crystal; system; theory; remark; maximum depth d_max of He below the topmost host atom (negative above it) [Å]; minimum projectile–W distance along the trajectory [Å]; maximum recoil energy of any W target atom [eV]
clean W(100) surface; one impact of a neutral 25 eV He atom, incident along the normal, on a line that passes 1.87 Å from W at the top and 1.94 Å from W at the top, slab at 0 K; r²SCAN molecular dynamics; one trajectory, not a mean; 0.56; 1.02; 1.73